Computed values

DFT (PBEsol) run on Cu2HgGeTe3S in #8 finished: energy of mixing from Cu2HgGeS4 and Cu2HgGeTe4 in the I-42m structure = 17.68 meV/atom